r2SCAN+rVV10 run on La5As2O10(N3) (C2/m) finished: lowest optical vibration = 83 cm⁻¹, highest vibration at Γ, with the longitudinal shift = 2191 cm⁻¹, total width of the hyperbolic ranges = 526 cm⁻¹, lowest polar vibration = 101 cm⁻¹
r2SCAN+rVV10 run on Ba2BiBrCl6 (Imm2) finished: lowest optical vibration = 23 cm⁻¹, top vibration frequency = 248 cm⁻¹
DFT-r2SCAN run on thallium silver fluoride (TlAgF2) (Pmmn) finished: lowest optical vibration = 42 cm⁻¹, lowest polar vibration = 52 cm⁻¹, width of negative permittivity between 30 and 330 cm⁻¹ = 52 cm⁻¹
r2SCAN+rVV10 run on elpasolite cesium sodium lanthanum chloride finished: lowest optical vibration = -31 cm⁻¹, top vibration frequency = 295 cm⁻¹
r2SCAN+rVV10 run on potassium copper selenide (KCuSe) (P6_3/mmc) finished: lowest optical vibration = 54 cm⁻¹, highest vibration at Γ, with the longitudinal shift = 218 cm⁻¹, total width of the hyperbolic ranges = 63 cm⁻¹
DFT-r2SCAN run on K3TlF4 (R3m) finished: lowest optical vibration = 32 cm⁻¹, width of negative permittivity between 30 and 330 cm⁻¹ = 152 cm⁻¹
r2SCAN+rVV10 run on sodium tantalum molybdenum oxide (NaTaMoO6) (Cm) finished: lowest optical vibration = 79 cm⁻¹, highest vibration at Γ, with the longitudinal shift = 986 cm⁻¹, total width of the hyperbolic ranges = 637 cm⁻¹, lowest polar vibration = 79 cm⁻¹
DFT-r2SCAN run on Cs2LiTlF6 (R-3m) finished: lowest optical vibration = -51 cm⁻¹
r2SCAN+rVV10 run on NbO2(ClO2) (Pc) finished: lowest optical vibration = 75 cm⁻¹, highest vibration at Γ, with the longitudinal shift = 961 cm⁻¹, total width of the hyperbolic ranges = 551 cm⁻¹, lowest polar vibration = 75 cm⁻¹
r2SCAN+rVV10 run on 2H-tungsten(IV) sulfide finished: lowest optical vibration = 25 cm⁻¹, highest vibration at Γ, with the longitudinal shift = 442 cm⁻¹
r2SCAN+rVV10 run on barium metavanadate (BaV2O6) (C2/m) finished: lowest optical vibration = 93 cm⁻¹, highest vibration at Γ, with the longitudinal shift = 965 cm⁻¹, total width of the hyperbolic ranges = 777 cm⁻¹
r2SCAN+rVV10 run on NaTl3Se4 (I422) finished: lowest optical vibration = 23 cm⁻¹, highest vibration at Γ, with the longitudinal shift = 200 cm⁻¹, frequency of Na in step with its own copies = 81 cm⁻¹
r2SCAN+rVV10 run on CsHfIO6 (P312) finished: lowest optical vibration = 59 cm⁻¹, highest vibration at Γ, with the longitudinal shift = 720 cm⁻¹
r2SCAN+rVV10 run on lithium tetrafluoroaurate (LiAuF4) (I4/mcm) finished: lowest optical vibration = -49 cm⁻¹, highest vibration at Γ, with the longitudinal shift = 625 cm⁻¹
r2SCAN+rVV10 run on potassium nickel arsenide (K2NiAs2) (Cmcm) finished: lowest optical vibration = 57 cm⁻¹, highest vibration at Γ, with the longitudinal shift = 337 cm⁻¹
r2SCAN+rVV10 run on GeSb2Se4 (R-3m) finished: lowest optical vibration = 23 cm⁻¹, highest vibration at Γ, with the longitudinal shift = 210 cm⁻¹